1. Ca$_3$VCAs$_2$ (P$\bar{6}$m2, No. 187): PBEsol density 3.668 g/cm³, mean distance to the nearest neighbour 2.563 Å, lattice constant a 3.679 Å, lattice constant c 12.86 Å, mean distance from the V site to its 3 nearest neighbours 2.124 Å
2. MgZnS2 (P4/mmm): PBE density 3.696 g/cm³, mean distance to the nearest neighbour 2.585 Å, lattice constant a 3.655 Å, lattice constant c 5.172 Å, mean distance from the S site to its 6 nearest neighbours 2.585 Å
3. HfVO$_4$ (Pmc2$_1$, No. 26): LDA density 4.846 g/cm³, mean distance to the nearest neighbour 1.855 Å, lattice constant a 3.810 Å, lattice constant b 9.053 Å, lattice constant c 5.829 Å, mean distance from the V site to its 5 nearest neighbours 1.856 Å
4. Co$_2$Li$_{11}$ (I$\bar{4}$3m, No. 217): PBEsol (remark: not the ground state) density 1.566 g/cm³, mean distance to the nearest neighbour 2.647 Å, lattice constant a 9.374 Å, mean distance from the Li site to its first shell of neighbours 2.872 Å